According to DD-RSH-CAM, a substitutional C impurity at the N site (C$_\text{N}$) in tetragonal Al$_{2}$BeN$_{4}$Si in I-42m, #121 has a (3+/+) charge transition level above the VBM of 0.67 eV, a (3+/+) charge transition level below the CBM of 4.99 eV, a (+/0) charge transition level above the VBM of 1.74 eV, a (+/0) charge transition level below the CBM of 3.92 eV, a (0/−) charge transition level above the VBM of 2.70 eV and a (0/−) charge transition level below the CBM of 2.96 eV.

According to PBE0, a Hf–H defect pair (Hf$_\text{La}$–H$_\text{i}$) in hexagonal lanthanum oxide (remark: a level of Hf_La–H_i(-2) may be missing) has a binding energy E$_{b}$ (Hf$_\text{La}^{-}$ + H$_\text{i}^{-}$ ⇌ (Hf$_\text{La}$-H$_\text{i}$)$^{2-}$, positive if bound) of -0.03 eV.

At the r²SCAN+U level, the (001) surface of double perovskite NiO$_{6}$Sr$_{2}$U (outermost layer half a plane of Sr$_{2}$O$_{2}$, subsurface 2 O) shows a Sr surface-atom displacement along the outward normal, referenced to the slab center of -0.32 angstrom and an O surface-atom displacement along the outward normal, referenced to the slab center of -0.03 angstrom.

According to r2SCAN, a dilute solid solution of strontium in hexagonal Al$_{3}$Ni$_{2}$Y in P6/mmm, #191 (remark: it replaces Y) has a dissolution enthalpy under solute-saturated conditions of 0.57 eV and a solute-induced volume change of 5.4 Å³ per solute atom.